First-principles data

Sr₄Zn₃Ga (Pmm2, #25), neutral gallium vacancy, 32-atom host supercell, chemical potentials taken from the elemental phases; HSE06 (remark: doubtful: it includes the strain energy of another functional's geometry); defect formation enthalpy ΔHf: 1.23 eV
ordered Sn₀.₅GeSi₁.₅N₄ (R3̄m, #166), neutral tin on the silicon site, 28-atom host supercell, chemical potentials taken from the elemental phases; r2SCAN; defect formation enthalpy ΔHf: 4.32 eV
InGa₅As₆ (P4̄m2, #115), neutral gallium vacancy (site 3 of 3), 24-atom host supercell, chemical potentials taken from the elemental phases; PBEsol; defect formation enthalpy ΔHf: 3.17 eV
Mg2HfSnO6 (R3), neutral Hf-on-Sn antisite, 40-atom cell, from the pure elements; rev-vdW-DF2 (remark: doubtful: it includes the strain energy of another functional's geometry); defect formation enthalpy ΔHf: -5.60 eV
NaMnO₄ (P2₁/c, #14), neutral manganese vacancy, 24-atom host supercell, chemical potentials taken from the elemental phases; HSE06 (remark: doubtful: it includes the strain energy of another functional's geometry); defect formation enthalpy ΔHf: 3.80 eV
SrHfZr₂N₄ (R3m, #160), neutral hafnium vacancy, 32-atom host supercell, chemical potentials taken from the elemental phases; HSE06 (remark: doubtful: it includes the strain energy of another functional's geometry); defect formation enthalpy ΔHf: 4.91 eV
ordered In₀.₂₅Ga₀.₇₅Sb (P3m1, #156), neutral antimony vacancy (site 4 of 4), 32-atom host supercell, chemical potentials taken from the elemental phases; HSE06 (remark: doubtful: it includes the strain energy of another functional's geometry); defect formation enthalpy ΔHf: 2.17 eV
Cu₅Ge (C2/m, #12), neutral germanium on the copper site (site 2 of 3), 36-atom supercell, Cu-rich conditions; BEEF-vdW (remark: doubtful: it includes the strain energy of another functional's geometry); defect formation enthalpy ΔHf: 0.70 eV
BaYPt₂P₂ (P3̄m1, #164), neutral barium vacancy, 24-atom host supercell, chemical potentials taken from the elemental phases; HSE06 (remark: doubtful: it includes the strain energy of another functional's geometry); defect formation enthalpy ΔHf: 3.98 eV
InAu₂Sb (Pm, #6), neutral indium on the gold site (next to 2 Au, 2 In and 4 Sb), 32-atom host supercell, chemical potentials taken from the elemental phases; PET-MAD-S 1.6 (machine-learned potential) (remark: doubtful: it relaxed to a cell whose proportions differ from the given one's by over 8%); defect formation enthalpy ΔHf: 0.23 eV
Zn₂Al₃ (P3̄m1, #164), neutral boron interstitial, 35-atom supercell, Al-rich conditions; PET-MAD-S 1.6 (machine-learned potential); defect formation enthalpy ΔHf: 0.61 eV
Hf₂Nb₂CN₃ (P4/mmm, #123), neutral hafnium vacancy (next to 2 C and 4 N), 32-atom host supercell, chemical potentials taken from the elemental phases; MACE-MPA-0 (machine-learned potential); defect formation enthalpy ΔHf: 3.27 eV